crystal, space group, case, functional, remark, result, lab value
ordered Hf0.8Zr0.2N, "I4/m, tetragonal", "Cl substituting for N (ClN) (next to 5 Hf and 1 Zr), 6.67% Cl doping", DFT-r2SCAN, -, N(E) within ~0.4 eV of EF 0.316 states/eV per atom, -
Ga3AlAs4, P1, "neutral As vacancy (site 4 of 4), under +1% of biaxial strain in the (001) plane ({311} on the underlying cubic axes), 32-atom cell, from the pure elements", DFT-PBEsol, -, E_f 3.43 eV, -
Bi2Te2Se, -, atomically thin sheet, DFT-PBEsol, -, computed E_gap 1.02 eV, -
zinc blende GaSb, -, -, PBE+D3(BJ), doubtful, elastic-constant Debye temperature TD 196.5 K, Debye temperature = 269 K
(11-20) Hf4CN3 surface, "R-3m, rhombohedral", slab thickness = 8.0 Å, DFT-r2SCAN, doubtful: it includes the strain energy of another functional's geometry, surface formation energy 3.22 J/m^2, -
(100) MoRuN2 surface, "Pnnm, orthorhombic", slab thickness = 7.4 Å, DFT-PBE, -, E_vac − EF 4.73 eV, -
ordered W0.5Mo0.5Se2, -, "neutral vacant W site (VW) in a sheet, 36-site supercell", DFT-PBEsol, -, largest single-site spin moment (m_max) 0.160 Bohr magnetons, -
NbMoS3, "P21/m, monoclinic", -, LAK, -, N(E) within ~0.4 eV of EF 0.334 states/eV per atom, -